Calculated properties

monoclinic Mg2Ge2P3Sb (C2, monoclinic) was studied in HSE, where its calculated band gap equals 1.64 eV.